rVV10 gives MgSn<sub>2</sub>Ge<sub>3</sub>O<sub>6</sub> (space group #25) (remark: doubtful: the cell and its end members may not have kept one structure) an energy of mixing from MgSn5O6 and MgGe5O6 in the Pmm2 structure of 12.19 meV/atom.